Calculated properties

At the r2SCAN ΔSCF level, the nearest metal to an H on metal at an O vacancy holding one H (charge +1) in InGaZnO4 (amorphous, low density, 5.53 g/cm³) (remark: not checked against measurements; a learned potential made the glass; without the cell's charged background, about 0.2 eV higher per unit of positive charge; some sites aren't minima in HSE06; some sites include a lasting rearrangement of the glass) shows an In 3d BE shift vs. the defect-free film's In mean (average of 6 In sites) of 0.25 eV, a lowest In 3d binding energy shift among 6 In sites with respect to the In average in the defect-free film of -0.11 eV and an In 3d core-level binding energy shift relative to the In average in the defect-free film (maximum over 6 sites where the atom is In) of 0.57 eV.